Simulation summary

Mn7GeN2 (001) (P4/mmm, tetragonal); r2SCAN+rVV10; surface formation energy 1.37 J/m²
Tl6SnBr8 (0001) (R-3, rhombohedral); r2SCAN+rVV10; surface formation energy 0.15 J/m²
Ba2In (Pnma), (101) surface; DFT-r2SCAN; surface formation energy 0.44 J/m²
Sc5C (C2/m), (101) surface; DFT-r2SCAN; surface formation energy 1.16 J/m²
ZrTi5N6 (131) (C2/m, monoclinic); DFT-r2SCAN; surface formation energy 1.47 J/m²
Sc6AsSe5 (10-1) (C2/m, monoclinic); DFT-PBEsol; surface formation energy 0.56 J/m²
PbY4Ti3O14 (R-3m), (10-14) surface; DFT-r2SCAN; surface formation energy 1.23 J/m²
AgInSeS (Cc), (110) surface; r2SCAN+rVV10; surface formation energy 0.49 J/m²
In2GeTe (110) (I-42d, tetragonal); r2SCAN+rVV10; surface formation energy 0.56 J/m²
Er3CuAu2Al3 (20-21) (P-62m, hexagonal); DFT-r2SCAN; surface formation energy 1.44 J/m²
Ba3Si4P6 (010) (P2_1/m, monoclinic); DFT-r2SCAN; surface formation energy 0.78 J/m²
C40 TiSi2 (11-20) (P6_222, hexagonal); DFT-r2SCAN; surface formation energy 1.86 J/m²
La4CoCu3 (10-1) (Pm, monoclinic); r2SCAN+rVV10; surface formation energy 1.10 J/m²
MgRu2Sb (210) (Fm-3m, cubic); r2SCAN+rVV10; surface formation energy 2.22 J/m²
Fe7Ni5 (Cmmm), (061) surface; DFT-r2SCAN; surface formation energy 2.30 J/m²
Ge4SeS3 (P-1), (001) surface; r2SCAN+D4; surface formation energy 0.22 J/m²
Nb3Si (100) (I-4, tetragonal); DFT-r2SCAN; surface formation energy 2.48 J/m²
Na2CdS2 (11-20) (P3m1, trigonal); r2SCAN+rVV10; surface formation energy 0.50 J/m²
Fe2Ge3O8 (100) (C2/m, monoclinic); DFT-r2SCAN; surface formation energy 0.57 J/m²
NaBrO2 (11-1) (P2_1/c, monoclinic); DFT-r2SCAN; surface formation energy 0.04 J/m²
TbZn2Ga2 (102) (I4/mmm, tetragonal); DFT-r2SCAN; surface formation energy 1.28 J/m²
WCo3 (P-6m2), (20-23) surface; DFT-r2SCAN; surface formation energy 2.20 J/m²
Hg(C5H3N6)2·2H2O (10-1) (P2_1/c, monoclinic); r2SCAN+rVV10; surface formation energy 0.28 J/m²
TlHo3Te2 (010) (Immm, orthorhombic); r2SCAN+rVV10; surface formation energy 0.77 J/m²
Sr16MoSi7O32 (10-1) (P1, triclinic); DFT-PBEsol (remark: perhaps lowered by a distortion); surface formation energy 0.81 J/m²
Ba5Y8Zn4O21 (332) (I4/m, tetragonal); r2SCAN+rVV10; surface formation energy 1.43 J/m²
Ga4As3P (P-43m), (331) surface; DFT-r2SCAN (remark: may be polar); surface formation energy 0.96 J/m²
Ca5Ac2 (110) (I4/mmm, tetragonal); DFT-r2SCAN; surface formation energy 0.55 J/m²
CuSiAsTe (10-14) (R3m, rhombohedral); r2SCAN+rVV10; surface formation energy 0.51 J/m²
CrNiRh2 (P4/mmm), (111) surface, no spin; DFT-r2SCAN; surface formation energy 2.22 J/m²
Fe3Co4 (105) (I4/mmm, tetragonal); DFT-r2SCAN; surface formation energy 2.84 J/m²
Sc2MgO (10-11) (R-3m, rhombohedral); DFT-r2SCAN; surface formation energy 1.27 J/m²